crystal; symmetry; case; functional; remark; magnetic moment [μ_B/atom]
FeCo2PtN; P4/mmm; -; TM; -; 1.25
cobalt metaborate (CoB2O4); C2/c; -; PBEsol+SOC; not the ground state; 0.43
NiMoF6; R-3; -; DFT-LDA; doubtful: it relaxed to a cell whose proportions differ from the given one's by over 8%; 0.00
SbCrF6; R-3; -; r2SCAN meta-GGA; -; 0.38
Fe2MgO3; C2/m; pressure: 4.5 GPa; AM05; not the ground state; 0.00
Co4RhNb; F-43m; -; DFT (PBEsol); -; 0.94
gadolinium oxide (Gd2O3); C2/m; in the In2O3 lattice; HSE06 hybrid DFT; -; 2.80
Sc4HfTiIn6; I4/mmm; -; WC; -; 0.00